Calculated properties

Calculations on AlGaN$_{2}$(10$\bar{1}$0) contacted by Ti$_{2}$N with r²SCAN with HSE06 band edges (remark: this method failed its lab check) yield an electron Schottky barrier of 1.78 eV and a hole Schottky barrier of 2.41 eV.
Calculations on the CuPd(110)/Si$_{3}$N$_{4}$(0001) (β-silicon nitride structure) interface with r²SCAN+rVV10 with HSE06 band edges yield an electron Schottky barrier of 4.07 eV.
With r²SCAN with HSE06 band edges, we obtain for O-terminated diamond(100) contacted by Pt$_{3}$Ga (remark: this method failed its lab check) an electron Schottky barrier of 3.78 eV and a hole Schottky barrier of 1.52 eV.
Calculations on the W(110)/Li$_{3}$PO$_{4}$(110) (lithiophosphate type) interface with r²SCAN+rVV10 with HSE06 band edges yield an electron Schottky barrier of 4.31 eV.